- beta-Ga2O3 (C2/m), Hg on Ga's site, in its lowest form at each charge: r2SCAN (remark: not checked against measurements) relaxation volume in charge state -1 with the Fermi level at the valence band maximum 13.9 Å³, relaxation volume for q = -1, EF at the CBM 6.7 Å³, sensitivity of the defect formation energy to biaxial tensile strain in the (001) plane, charge state -1, electron chemical potential at the VBM -252 meV/%, slope of defect formation energy vs. tensile strain, uniaxial stress along [100], charge -1, Fermi level at the valence band edge -50 meV/%
- underdense amorphous InGaZnO4 of density 5.24 g/cm³, O atom (neighbours Ga at 1.82 Å (which has 4 O), In at 2.16 Å (5 O), In at 2.19 Å (6 O); 3.47 Å from the defect) at an O vacancy holding one H (charge +1; as H on metal; the missing O was bonded to 1 In, 1 Ga and 1 Zn; nearest metals In at 2.1 Å, Zn at 2.4 Å, Ga at 3.3 Å, In at 3.5 Å and Zn at 3.7 Å): LAK ΔSCF on r2SCAN geometries (remark: not checked against measurements; a learned potential made the glass; includes a lasting rearrangement of the glass; without the cell's charged background, about 0.2 eV higher per unit of positive charge) O 1s chemical shift in binding energy, referenced to the average of all O sites in the defect-free film -0.35 eV
- TiSi2 (titanium disilicide) (Fddd, no. 70), antisite silicon on the titanium sublattice (Si_Ti), with a the shortest axis and c the longest: r2SCAN relaxation volume V_rel calculated with a supercell of 192 lattice sites 1.4 Å³, shortest defect–Si distance 2.47 Å, off-center displacement of the Si defect atom 0.58 Å, Bader charge of the Si defect atom -0.07 e
- non-polar orthorhombic (Pbcn) HfO2 with Sr on 3.12% of the cation sites and compensating vacancies on 1.56% of the O sites, clamped to the polar phase's (001) plane at -1% biaxial strain, in its own lowest orientation, one quasi-random Hf31SrO63 cell: r2SCAN+rVV10 mean Sr charge state from Bader partitioning, positive for electron loss 1.61 e, mean Hf charge state from Bader partitioning, positive for electron loss 2.73 e, mean O charge state from Bader partitioning, positive for electron loss -1.37 e
- a shorted capacitor of polar (Pca21) Hf0.5Zr0.5O2 (001) between Mo(110) electrodes, 8 cation planes thick, ordered alloy, at -1% biaxial strain, bcc Mo strained to fit the film, abrupt single-domain model, polarization counted from cubic fluorite: PBEsol on r2SCAN+rVV10 geometries (remark: not checked against measurements) out-of-plane E-field in the film (negative if depolarizing) 0.0 MV/cm
- hexagonal La2O3 (P-3m1), interstitial O, charge +1, spin 1/2, about Ci symmetry, nucleus: La with 7 O at 2.29 to 2.73 Å, 2.58 Å from the atom with the most spin, mean of 2 alike: r2SCAN on HSE06 geometries (remark: this charge is never the stable one) Voronoi atomic spin population ρ -0.002 electrons
- antiparallel bilayer of SnS2 on GaS sliding from AbbA BaC to AbbA CbA stacking, sites lettered from the bottom, anions in capitals, strained to a common lattice: LDA (remark: not checked against measurements) peak interlayer shear stress (out of AbbA CbA stacking) 373 MPa
- the gas-phase dissociative ionization e⁻ + NiF(dmap) → NiF⁺ + dmap + 2 e⁻, dmap: 1-dimethylamino-2-propoxo: ωB97M-V//ωB97X-D3(BJ) (remark: not checked against measurements) thermodynamic threshold energy at 0 K 13.77 eV
- thermal ALD of Ir on Ir(111) from Ir(acac)(CO)2, then H2O, doses: 10 Pa for 2 s then 100 Pa for 10 s, with 5 s purges, acac: acetylacetonate: a mean-field microkinetic model on r2SCAN+rVV10//rev-vdW-DF2 (worse than guessing on published processes) (remark: this model missed its lab check; the model has no sink for the precursor's carbon, so any that stays limits growth; self-limited growth) net growth per cycle (GPC) of Ir at 300 °C 3.5 atoms/nm²
- clean (0001) surface of cobalt, reaction AcOH → C2H3O2* + H* (by C-H scission; AcOH = acetic acid), 0.84 nm² cell: rev-vdW-DF2//r2SCAN+rVV10 (remark: not checked against measurements) energy of the adsorbed products relative to the separated reactants -0.64 eV
- an isolated pair of neutral I and Xe atoms, lowest electronic state found, the interaction energy over the bare nuclei's repulsion: scalar-relativistic r2SCAN (remark: not checked against measurements) screening function at an interatomic distance of 0.35 Å 0.0867, screening function at an interatomic distance of 0.4 Å 0.0694, screening function at an interatomic distance of 0.45 Å 0.0560, screening function at an interatomic distance of 0.5 Å 0.0459, screening function at an interatomic distance of 0.6 Å 0.0306, screening function at an interatomic distance of 0.7 Å 0.0215
- Ga-substituted m-phase Hf0.5Zr0.5O2 (P21/c) with a Ga cation fraction of 18.8% and a compensating O-vacancy fraction of 4.69%, stress-free, one quasi-random Hf13Zr13Ga6O61 cell: HSE06 on r2SCAN+rVV10 geometries (remark: not checked against measurements) energy referenced to the polar Pca21 structure -89.2 meV per formula unit
- AlSb (aluminum antimonide) (F-43m, no. 216), γ-line for a rigid shift of 1/6[11-2] on the (111) plane, in the glide set, with 10×10²⁰ free electrons per cm³: HSE06 on r2SCAN geometries (remark: not checked against measurements) unstable stacking fault energy γ_usf with relaxation only normal to the slip plane 1103 mJ/m², generalized stacking fault energy (GSFE) at the end of the slip path, relaxed only normal to the fault plane 17.3 mJ/m²
- GeH4 adsorbed on Mo(110), with half a layer of O in threefold hollows (2×1), coverage 0.89 per nm², reacted: split into GeH3 (on Mo) and H (on Mo), 1 Ge-H bond opened: vdW-DF2 (remark: not checked against measurements; other products may be lower) reactive adsorption energy relative to the gas-phase molecule (negative = exothermic) -0.57 eV
- polar orthorhombic (Pca21) HfO2 with Sn on 25% of the cation sites, stress-free, one quasi-random Hf24Sn8O64 cell: PBEsol (remark: not checked against measurements) cell length a 5.268 Å, unit-cell edge b 5.013 Å, unit-cell parameter c 5.062 Å
- polar orthorhombic (Pca21) ZrO2 with Y on 12.5% of the cation sites and Nb on 12.5% of the cation sites, stress-free, one quasi-random Zr24Y4Nb4O64 cell, single domain, axis 1 the long one and 3 along the polarization as counted from fluorite: LDA (remark: not checked against measurements) elastic constant C44 82 GPa, elastic constant C55 85 GPa, elastic constant C66 123 GPa
- MoOCl adsorbed on the Si-terminated Mo3Si(110) surface: detailed balance with unit sticking on RPBE//rev-vdW-DF2 (remark: the same calculation in rev-vdW-DF2 missed its lab check on binding energies) lg(k_des/s⁻¹) at T = 200 °C -22.7, lg(k_des/s⁻¹) at T = 300 °C -15.6, lg(k_des/s⁻¹) at T = 400 °C -10.6
- the gas-phase ion-pair formation e⁻ + BMe2(PH3) → BMe(PH3)⁺ (rearranged) + CH3⁻ + e⁻: PBE0-D3(BJ)//ωB97X-D3(BJ) (remark: not checked against measurements; a structure keeps a stray imaginary mode) thermodynamic threshold energy at 0 K 9.82 eV
- the gas-phase reaction As(SMe)3 → As(SMe)2 + SMe: CCSD(T)//PBE0-D3(BJ) (remark: not checked against measurements) bond dissociation enthalpy (BDE) at 298 K 236.5 kJ/mol
- Bi-substituted 4H-SiC (P63mc, 2.08% of Si atoms replaced, dopant density 1.0×10²¹ cm⁻³), periodic array of neutral dopants, site beside 4 C (quasi-cubic), at the undoped r2SCAN lattice, site symmetry 3m, no spin-orbit coupling: HSE06 on r2SCAN geometries (remark: not checked against measurements; another form is close in energy, and other methods may prefer it; one dopant per cell can't show mixed charge states) host-band free-carrier density normalised to the dopant density 0.00
- extra H atom at an interstitial site near the amorphous Al2O3/amorphous InGaZn4O7 interface, 3.9 Å into the amorphous InGaZn4O7 from interface 2, bonded to 1 O at charge +1, bonded to 1 In + 1 Zn at charge -1: HSE06 (remark: one site in one model) total spin moment in charge state 0 1 Bohr magnetons, IAO partial charge on H (charge state 0) -0.03 e, max. Hirshfeld spin per atom (H, q = 0) 0.56 Bohr magnetons
- gaseous Ni(C14H23)2 (C14H23 has SMILES CC(C)c1cc(C(C)C)c(C(C)C)[cH-]1), from the crystal with space group P-1, 1 formula unit per primitive cell: rev-vdW-DF2 electric dipole moment 0.12 D, lowest vibrational frequency in the harmonic approximation 32 cm-1, average Ni–C bond length 2.186 Å
- process e⁻ + SiH3SiH → SiH + SiH3⁻ (dissociative attachment, gas phase): r2SCAN-D4//ωB97X-D3(BJ) (remark: not checked against measurements) thermodynamic threshold energy at 0 K 1.21 eV
- α-cristobalite SiO2(101) surface with 4.9 single silanol groups per nm², C atom (in C3H9Al; bonded to 3 H and Al; C-Al 1.96 Å; one of 2 alike) of the adsorbed product of the step O-SiMe3* + Al2Me6 → O-Al2Me5* + SiMe4 (earlier: SiMe3(NMe2) binds at O-H and loses NMe2 as HNMe2), coverage 0.61 per nm²: PBEsol ΔSCF on r2SCAN+rVV10 geometries (remark: not checked against measurements; the product may have lower forms) core-level C 1s binding-energy shift (relative to C bonded to 3 H and Al in gaseous Al2Me6) -0.22 eV
- 4H-silicon carbide (P6_3mc, no. 186), hydrogen–vacancy complex (H_i–V_C), 4H polytype, charge 0, spin 1/2, on the quasi-cubic site of C, about Cs symmetry: PBEsol on HSE06 geometries total net spin on carbon atoms 0.29 electrons, total net spin on hydrogen atoms 0.14 electrons, total net spin on silicon atoms 0.57 electrons
- hydroxylated m-ZrO2(-111) surface (4.5 bridging OH/nm²), H2 adsorbed on a full inhibitor layer of butanal (bound by butanal + H* → C4H9O*; 3.0 per nm²), 1.33 nm² cell: r2SCAN+rVV10 (remark: the reference surface relaxed to a lower form) dipole moment change per cell upon adsorption (positive end outward = positive) 0.01 e Å, adsorption-energy ZPE correction 0.07 eV, ΔS_ads^harm at 250 °C, 1 bar -85 J/(mol K)
- the reaction AlH(N(CH3)3)* → Al(N(CH3)3)* + H* on Al/Ni-terminated NiAl(110): optB88-vdW//rev-vdW-DF2 (remark: this method puts whole depositions too far uphill) reaction energy relative to isolated adsorbed species, without coadsorbate interactions 0.09 eV
- an isolated pair of neutral B and Mn atoms, lowest electronic state found, spin-unrestricted: scalar-relativistic MP2 (remark: less sure, as one determinant describes the pair poorly; unlike r2SCAN's) N↑ − N↓ at 1.5 Å separation 0.00
- single oxygen vacancy with 2 extra H near the amorphous SiO2/amorphous InGaZnO4 heterointerface (model 2), 1.7 Å into the amorphous SiO2 from interface 1: HSE06 (remark: one site in one model; the passivant doesn't stay bonded at the defect; its depth differs with its charge) total spin moment in charge state +2 0.00 Bohr magnetons
- amorphous InGaZnO_x (In/Ga/Zn molar ratio 5/1/6), H on metal at interstitial H (charge -1): r2SCAN (remark: such values missed their lab check, which had only other elements; a learned potential made the glass; some sites include a lasting rearrangement of the glass; most sites probably have a lower form) arithmetic mean of the ²H C_Q magnitudes at 16 sites 0.048 MHz, lower end of the range of ²H C_Q magnitudes at 16 sites 0.014 MHz, max abs(C_Q) for ²H over 16 sites 0.074 MHz, standard deviation (1σ) of the magnitude of the ²H quadrupolar coupling constant C_Q over 16 sites 0.016 MHz, size of the quadrupole coupling C_Q of ²H (mean over the 6 sites where it's bonded to 1 In and 1 Zn) 0.053 MHz, size of the quadrupole coupling C_Q of ²H (mean over the 4 sites where it's bonded to 2 Zn) 0.047 MHz
- amorphous In-Ga-Zn oxide (In:Ga:Zn = 1:3:6), O atom (bonded to 2 Ga and 1 Zn at 1.82 to 2.00 Å), defect-free, quenched sample 1: r2SCAN with semicore states (remark: such values missed their lab check; a learned potential made the glass) ¹⁷O quadrupolar coupling constant C_Q 5.15 MHz
- reaction Al(CH3)(Cp)* → Al(Cp)* + CH3* on Al-terminated θ-CuAl2(001): harmonic transition-state theory on rev-vdW-DF2 (remark: this method missed its lab check on barriers; a bond is so stretched that an adsorbate may be little more than its pieces; the barrier may be far too high, as the path may not begin at the reactant's lowest pose; the path may not begin at the reactant's pose) log10 of the rate constant of the forward reaction in s⁻¹ at 200 °C 8.3, log10 of the rate constant of the forward reaction in s⁻¹ at 300 °C 9.3, log10 of the rate constant of the forward reaction in s⁻¹ at 400 °C 10.0